crystal	space group	method	smallest direct bandgap in single-shot GW (G₀W₀) with spin–orbit effects [eV]	calculated energy difference between the lowest direct and fundamental quasiparticle gaps (G₀W₀ including spin–orbit coupling) [eV]
GaTiTaO6	P42nm	G0W0@r²SCAN (with r²SCAN's spin-orbit coupling added)	3.73	0.00
SrAlTaO5	C2/c, #15	G0W0@r²SCAN (with r²SCAN's spin-orbit coupling added)	6.37	0.12
Ca2GaPN4	Pmn2_1, #31	G0W0@r²SCAN (with r²SCAN's spin-orbit coupling added)	2.94	0.02
Ag2CdSiTeS3	Cm, #8	G0W0@r²SCAN (with r²SCAN's spin-orbit coupling added)	1.84	0.18
tetragonal perovskite lead titanate	-	G0W0@r²SCAN (with r²SCAN's spin-orbit coupling added)	4.02	0.54
Hg2CdSeS2	Cmc2_1, #36	G0W0@r²SCAN (with r²SCAN's spin-orbit coupling added)	0.63	0.00
ZnSnSbP	I212121	G0W0@r²SCAN (with r²SCAN's spin-orbit coupling added)	0.32	0.00
Pb2WO5	C2/m	G0W0@r²SCAN (with r²SCAN's spin-orbit coupling added)	4.76	0.32
Ba3In2O6	I4/mmm	G0W0@r²SCAN (with r²SCAN's spin-orbit coupling added)	3.08	0.60
Mg3ZnTe4	P-43m, #215	G0W0@r²SCAN (with r²SCAN's spin-orbit coupling added)	3.22	0.00
In2TeS4	I4/m, #87	G0W0@r²SCAN (with r²SCAN's spin-orbit coupling added)	2.96	0.31
brownmillerite dicalcium aluminate	-	G0W0@r²SCAN	6.40	0.00
Mg2SnSiAs4	I-4, #82	G0W0@r²SCAN (with r²SCAN's spin-orbit coupling added)	2.05	0.00
Au2InGaO4	P-3m1, #164	G0W0@r²SCAN (with r²SCAN's spin-orbit coupling added)	2.56	1.54
CaIn2Se4	Cccm, #66	G0W0@r²SCAN (with r²SCAN's spin-orbit coupling added)	2.92	0.13
scandium tellurate (Sc2TeO6)	P321, #150	G0W0@r²SCAN (with r²SCAN's spin-orbit coupling added)	5.87	0.13